When Y₅LaCa₂Te₈ [#12] is calculated with r²SCAN+rVV10, the calculated band gap is 0.00 eV.
We ran r²SCAN+rVV10 on Be₃HgF₆ [#160] and found that its density ρ is 3.31 g/cm^3 and its energy of cohesion is 4.86 eV atom⁻¹.
We ran r²SCAN+U on barium nickel trioxide [#185] (temperature: 300) and found that its r2SCAN+U Boltzmann-transport lattice thermal conductivity κl along the highest-κ direction at 300 K is 39.18 W/mK, its κl,avg (300 K, isotopically pure, BTE, r²SCAN+U) is 16.20 W/mK, its four-phonon scattering fraction for heat-carrying modes at 300 K from the Boltzmann transport equation with r2SCAN+U is 11.0 %, its Λ50 (r2SCAN+U phonon BTE, 300 K) is 24.4 nm, its lattice thermal conductivity along the a axis at 300 K from the Boltzmann transport equation with r2SCAN+U is 2.63 W/mK and its lattice contribution to the thermal conductivity along b at 300 K (Peierls–Boltzmann equation, r2SCAN with a Hubbard U correction) is 2.63 W/mK.
We ran DFT (r2SCAN) on CuTa₃ [#223] and found that its shear modulus is 83 GPa and its Young modulus is 218 GPa.
When rutile germanium oxide [#136] is calculated with r²SCAN, Reuss's bound at 300 K, the r2SCAN Reuss-averaged bulk modulus at 300 K is 231.3 GPa. In the lab, it shows a bulk modulus of 259 GPa (tetragonal).
We ran r²SCAN, quasi-harmonic to first order on Pt₂CuCaO₆ [#65] and found that its direction-averaged linear expansion coefficient αL(300 K) computed with the r2SCAN functional is 5.2 ×10⁻⁶ K⁻¹, its mean αL (r²SCAN, 300–1000 K) is 6.6 ×10⁻⁶ K⁻¹, its average Grüneisen parameter at 300 K (r2SCAN) is 1.11 and its αV BT (300 K, r²SCAN) is 2.97 MPa/K.
We ran DFT (r2SCAN) on barium aluminum niobate [#225] (remark: the crystal is unstable) and found that its −ΔE_rxn with H2O(s) is 0.87 eV per molecule.
When Eu2BN2Br [R-3m] is calculated with hybrid DFT (HSE06), the Λ50 at 300 K (phonon BTE, HSE06) is 20.7 nm and the τ_4ph⁻¹/τ_tot⁻¹ for heat-carrying phonons at T = 300 K (HSE06, Boltzmann equation) is 26.6 %.
When lutetium(III) oxide [#206] is calculated with DD-r²SCANH with spin-orbit coupling, the calculated band gap is 6.44 eV. In the lab, it shows a band gap of 5.8 eV (cubic).
We ran hybrid DFT (HSE06) on ZnMgGe₂As₄ [#7] and found that its calculated smallest direct gap is 1.28 eV.
We ran r²SCAN+rVV10 on K3BaBi4O12 [Im-3m] and found that its transparency bandwidth above the lowest plasmon energy is 0.08 eV, its width of the hyperbolic energy window is 0.00 eV, its C*ab is 6, its L* is 40, its a* is -1 and its CIELAB yellow-blue coordinate b* is -6.
We ran DFT (r2SCAN) on BiSmTe [#129] and found that its bulk modulus is 60 GPa.
We ran DFT (r2SCAN) on Cu₆GeSi [#225] and found that its volume per atom is 12.0 Å³/atom.
When rutile hafnium dioxide (wavelength: 213, thickness: 1200, diameter: 40, bias: 3, gap: HSE06, bands: semilocal) is calculated with a photodiode's simulation (drift-diffusion, with HSE06's gap and AMSET on r²SCAN's bands), the photodiode cut-off frequency is 4.50 GHz, the quantum efficiency η at λ = 213 nm is 2 %, the η × f_3dB is 0.09 GHz and the saturation photocurrent density is 2719.2 A/cm².
We ran r²SCAN+U on TiCaO₂ [#194] and found that its shear modulus is 119 GPa and its Young modulus is 290 GPa.
When Ni₉O₁₄ [#2] is calculated with r²SCAN+U, the density ρ is 5.33 g/cm^3 and the energy above the convex hull of competing phases is 63 meV/atom.